{"formula": "InGaZnO4 in a low-density amorphous state at 4.75 g/cm³", "case": "Zn atom (bonded to 4 O; 2.62 Å from the defect) at an O vacancy (charge 0; the missing O was bonded to 2 Ga and 1 Zn; nearest metals Ga at 2.1 Å, Ga at 2.4 Å, Zn at 2.6 Å, In at 3.6 Å and In at 3.6 Å)", "xc": "r²SCAN", "remark": "such values missed their lab check; a learned potential made the glass", "⁶⁷Zn quadrupolar coupling constant C_Q [MHz]": 35.8, "ηQ": 0.55}